Q: What does r2SCAN+rVV10 give for an N atom (in C6H18N3Sn; bonded to 2 C and Sn) of reacted Sn(NMe2)4 (split into C6H18N3Sn (on Ru) and C2H6N (on Ru)) on bare Ru(0001) (coverage 0.99 per nm²) (remark: other products may be lower)?
A: The shortest N–C bond is 1.44 Å, the N-C bond length (max) is 1.45 Å, the length of the N–Sn bond is 2.06 Å and the height h above the top non-H atom of the adsorbate-free slab is 4.3 Å.

Q: What does r2SCAN+rVV10 give for perovskite CaTiO3 with 2 interstitial H and 1 Ca vacancy in 8 formula units (lowest arrangement found, stress-free, space group P1, pseudocubic axes a ≤ b ≤ c) (remark: this method missed its lab check; the cell is polar, so this may be a frozen ferroelectric's response)?
A: The soft-mode wavenumber along a is 99 cm⁻¹, the wavenumber of the soft transverse optical phonon polarised along b is 117 cm⁻¹, the soft-mode frequency along the c axis is 223 cm⁻¹, the soft-mode fraction of the ionic dielectric constant along a is 0.28, the soft-mode fraction of the ionic dielectric tensor component ε$_{ion}$,bb is 0.14 and the fraction of the c-axis ionic permittivity due to the soft mode is 0.13.

Task: estimate the HISS result for H interstitial near Si$_{3}$N$_{4}$ on both polar faces of Al$_{0.25}$Ga$_{0.75}$N (5.8 Å into the Al0.25Ga0.75N from interface 2, the N face, (000-1), of Al0.25Ga0.75N against Si3N4, bonded to 1 N at charge +1, bonded to 3 Al at charge -1, Fermi level at the VBM of Al0.25Ga0.75N, against H2 molecules) (remark: one site in one model; its depth differs with its charge; not checked against measurements).
Answer: formation energy of the defect with charge q = -1 5.24 eV

Q: What does r2SCAN give for an In atom (bonded to 5 O; to 6 O without the defect; 2.17 Å from the defect) at an O vacancy (charge 0; the missing O was bonded to 4 In; nearest metals In at 1.8 Å, In at 2.2 Å, In at 2.9 Å, In at 3.0 Å and In at 3.1 Å) in In$_{2}$O$_{3}$ (amorphous) (remark: such values missed their lab check, which had only other elements; a learned potential made the glass; it may ionize in a larger cell; includes a lasting rearrangement of the glass; the sign means little, as η is near 1)?
A: The ¹¹⁵In NMR quadrupolar coupling parameter C_Q is -258 MHz and the EFG asymmetry parameter η is 0.91.

Task: estimate the r2SCAN+rVV10 result for the reaction [CH3O3S]* + HfCl4 → Cl* + [CH3O3S]HfCl3* at a full inhibitor layer of methanesulfonic acid (bound by MeSO3H → CH3SO3* + ½ H2; 6.1 per nm²), less one molecule per cell, on bare (110) face of tungsten (1.48 nm² cell) (remark: an unconfirmed saddle).
Answer: transition-state Bader charge of the reacting W atom 0.07 e, transition-state Bader charge of the reacting O atom -1.39 e, transition-state Bader charge of the reacting Hf atom 2.57 e and transition-state Bader charge of the reacting Cl atom -0.69 e

Task: estimate the a collision-limit estimate on ωB97M-V//PBE0-D3(BJ) result for the gas-phase reaction Nb(nPr)Cl4 → NbCl4 + nPr (remark: not checked against measurements).
Answer: log₁₀ of the upper-bound high-pressure-limit rate coefficient in s⁻¹ at 200 °C 3.9, log₁₀ of the upper-bound high-pressure-limit rate coefficient in s⁻¹ at 300 °C 6.7 and log₁₀ of the upper-bound high-pressure-limit rate coefficient in s⁻¹ at 400 °C 8.7

Task: estimate the scalar-relativistic Hartree-Fock result for an isolated pair of neutral Ti and Pd atoms (lowest electronic state found, head-on collision, by centre-of-mass energy) (remark: not checked against measurements).
Answer: internuclear separation at closest approach for E = 1000 eV 0.596 Å and internuclear separation at closest approach for E = 3000 eV 0.4102 Å

Q: What does harmonic transition-state theory on rev-vdW-DF2 give for the reaction PF2* → PF* + F* on Si-terminated NiSi2(111) (remark: this method missed its lab check on barriers)?
A: The log10 of the forward rate constant in s⁻¹ at 200 °C is 5.3, the log10 of the forward rate constant in s⁻¹ at 300 °C is 6.5, the log10 of the forward rate constant in s⁻¹ at 400 °C is 7.4 and the log10 k$_{b}$ (s⁻¹ per site, unit coverages) at 300 °C is -1.6.

Task: estimate the rev-vdW-DF2 result for a cluster of 4 Ni atoms on the bare MgO(100) surface (lowest form found, unreacted with the surface) (remark: the same calculation in r2SCAN+rVV10 missed its lab check).
Answer: binding energy per atom relative to isolated adatoms (positive = bound) 1.05 eV, E$_{detach}$ (one atom to an isolated adatom) 1.39 eV, energy per metal atom referenced to the bulk phase of the metal 2.02 eV and energy cost of dividing into two surface-bound clusters with 2 and 2 atoms 1.92 eV

Task: estimate the PBEsol on r2SCAN geometries result for Al_i in CDO (SiCOH), CH3/Si = 2/3 (charge +1, Fermi level at mid-gap, mean over cells' lowest sites) (remark: not checked against measurements; the glass is a bond-switching model).
Answer: E$_{sol}$ vs. bulk Al 0.89 eV and solution energy (atomic Al reference) -2.92 eV

Q: What does HSE06 ΔSCF on r2SCAN geometries give for a random atom in amorphous oxide with a metal composition of In:Ga:Zn = 2:1:1 (defect-free) (remark: not checked against measurements; a learned potential made the glass)?
A: The average O 1s chemical shift from the mean oxygen binding energy in the defect-free film (56 sites) is -0.03 eV, the O 1s core-level binding energy shift relative to the O average in the defect-free film (minimum over 56 sites) is -0.75 eV, the highest O 1s core-level shift among 56 sites, relative to the mean O 1s binding energy of the defect-free film is 0.58 eV, the O 1s XPS BE shift variability between sites (1 SD, n = 56) is 0.34 eV, the ΔBE(O 1s) vs. the defect-free film's O mean, avg. of the 7 sites bonded to 2 In + 1 Ga is -0.18 eV and the mean shift in O 1s core-electron binding energy (ΔCEBE) across the 8 sites whose first coordination shell is 2 In, 1 Ga and 1 Zn, measured from the O average in the defect-free film is 0.06 eV.

Q: What does HSE06-D3(BJ) on r2SCAN+rVV10 geometries give for a bilayer of WSSe (Se-W-S from the bottom) on WSe2 midway between AbA BcB and AbA CaC stacking (sites lettered from the bottom, anions in capitals, strained to a common lattice) (remark: not checked against measurements; sensitive to the layer spacing, which this method didn't relax)?
A: The energy difference ΔE with respect to the AbA BcB stacking order is 26.63 meV per unit cell.

Q: What does r2SCAN+rVV10 give for SrHfO$_{3}$ (perovskite, 8 f.u.) with Ga-for-Hf substitution (×2) and O vacancy (×1) (lowest arrangement found, stress-free, space group Amm2, pseudocubic axes a ≤ b ≤ c) (remark: not checked against measurements)?
A: The cell parameter a is 4.025 Å, the cell length b is 4.025 Å, the lattice parameter c is 4.036 Å, the V$_{cell}$/Z is 65.40 Å3, the average M–X–M angle between connected octahedra is 160.5 deg and the greatest deviation of any interaxial angle from 90° is 0.1 deg.

Q: What does HSE06 give for Sr$_{W}$ in 2H-tungsten disulfide (remark: not converged with the cell's size; a lower state may be missing)?
A: The (0/-1) charge transition level above the VBM is 0.06 eV, the (0/-1) charge transition level below the CBM is 1.53 eV, the (-1/-2) charge transition level above the VBM is 0.85 eV and the (-1/-2) charge transition level below the CBM is 0.74 eV.

Task: estimate the r2SCAN+rVV10 result for a regular Si-O bond near the interface of amorphous SiO2 on amorphous InGaZnO4 (model 2) (2.1 Å into the amorphous SiO2 from interface 1, total charge 0, reaction: Si-O + NH3 → Si-NH2 + H-O) (remark: one path at one site in one model; may include a change elsewhere in the stack; not checked against measurements).
Answer: forward activation energy 1.92 eV, backward barrier 1.28 eV and reaction energy 0.64 eV

Q: What does LDA give for polar o-HfO$_{2}$ with 3.12% of the cations replaced by Ba and 1.56% of the O sites left vacant as compensation ((001) film at 0% biaxial strain, one quasi-random Hf31BaO63 cell, lowest unconstrained path found for polarization reversal in 32 formula units) (remark: not checked against measurements)?
A: The activation barrier for ferroelectric switching is 35.8 meV per formula unit.